Simulation summary

r2SCAN+rVV10 predicts that Pm-3m ScPt3(110) on F-43m AlP(110) (remark: this method failed a lab check: work of separation) has a work of separation per unit area of 3.10 J/m^2.

r2SCAN+rVV10 gives ZrS(001) on an Y2BiO2(101) substrate a work of separation per unit area of 1.01 J/m^2, a shortest interatomic distance across the interface of 2.20 angstrom and a work function difference (ZrS minus Y2BiO2) of 1.11 eV.

r2SCAN+rVV10 predicts that the MnSb2F12 homobilayer has a separation energy per unit area of 0.281 J/m^2, an interlayer sliding stiffness of 27.8 GPa/nm and an interlayer gap d_gap (nucleus to nucleus) of 0.767 angstrom.

r2SCAN+rVV10 gives Ti2AlN(0001) on a Zr3GeO8(101) substrate (remark: this method failed a lab check: work of separation) a work of separation per unit area of 3.06 J/m^2.

r2SCAN+rVV10 predicts that PtSb(10-10) on a Bi2Se3O10(110) substrate (remark: this method failed a lab check: work of separation) has a work of separation per unit area of 0.19 J/m^2.

r2SCAN+rVV10 gives a Pt(001) coating on Pt2Si(112) an interface separation energy of 3.84 J/m^2, a W_adh (upper limit 2 × metal surface energy) of 3.84 J/m^2, a θ_c of 58 deg and an interface distance d_int of 1.94 angstrom.

r2SCAN+rVV10 gives Pm-3m LaZn(110) on P4/nmm InBi(001) a work of separation per unit area of 1.76 J/m^2, a shortest interatomic distance across the interface of 2.80 angstrom and a work function difference (LaZn minus InBi) of -1.22 eV.

r2SCAN+rVV10 gives HfSi2(010) on an orthorhombic BaTiO3(100) substrate (remark: this method failed a lab check: work of separation) a work of separation per unit area of 2.28 J/m^2.

r2SCAN+rVV10 predicts that LiAlSi(110) on a ZnTe(110) substrate has a work of separation per unit area of 1.36 J/m^2, a shortest interatomic distance across the interface of 2.42 angstrom and an interface dipole potential step ΔV of -0.41 eV.

r2SCAN+rVV10 gives PtSb(10-10) on a LiC(011) substrate (remark: this method failed a lab check: work of separation) a work of separation per unit area of 0.36 J/m^2.

r2SCAN+rVV10 gives AgGaTe2(101) on a ZnO(11-20) substrate a work of separation per unit area of 0.64 J/m^2, a shortest interatomic distance across the interface of 1.92 angstrom and an interface dipole potential step ΔV of -0.38 eV.

r2SCAN+rVV10 predicts that an Ir(111) coating on PbO(001) (remark: this method failed a lab check: a work of adhesion's change between two substrates) has an interface separation energy of 1.07 J/m^2, a W_adh (upper limit 2 × metal surface energy) of 1.07 J/m^2 and a θ_c of 129 deg.